DFT results

When a B atom (in BHO; bonded to O, and to 2 O of the surface) of the adsorbed product of the step O-H* + O-B(OH)2* → (O)2B(OH)* + H2O (earlier: BCl3 binds at O-H and loses Cl as HCl, then H2O replaces the grafted group's Cl with OH, releasing HCl (twice)) on amorphous SiO2 with 4.1 OH per nm² (coverage 0.69 per nm²) is calculated with r²SCAN+rVV10 (remark: one small patch, and a learned potential made the glass; the surface is metastable, as it has a lower form; the product may have lower forms), the B–O bond length is 1.36 Å, the minimum B–O bond distance to the substrate is 1.37 Å, the longest B–O(surf) bond length is 1.39 Å and the height z (z = 0 at the top heavy atom of the adsorbate-free surface) is -0.2 Å.